Calculated properties

MgSn7O8 (#38), 2D form, 1 layer by HSE06+D3(BJ) (remark: doubtful) → E_vac − E_VBM 5.6 eV